Simulation summary

Formula & Symmetry & Functional & Result & lab value \\
\hline
LiTaO3 & Cmcm & DFT (PBEsol) & energy relative to the R3c structure 190.6 meV/atom; shear modulus (Hill average) 19.03 GPa; Young's modulus (Hill average) 52.55 GPa & LiTaO3 (R3c): Young's modulus = 200 GPa (approximate value); LiTaO3 (trigonal, R3c): shear modulus = 92.02 GPa (298 K, Hill average of measured adiabatic single-crystal elastic constants) \\
paraelectric LiNbO$_{3}$ & R$\bar{3}$c, #167 & DFT (PBE) & energy relative to the R3c structure 28.96 meV/atom & - \\